Calculated properties

At the r2SCAN meta-GGA level, Zn at the Σ9 (114)[1-10] symmetric tilt boundary in body-centred cubic W (substitutional at W site, 2.35 solute atoms/nm²) shows a shortest Zn-W distance of 2.58 Å, a Bader charge of the Zn solute of -0.39 e and an expansion normal to the boundary, relative to the clean one of -0.15 Å.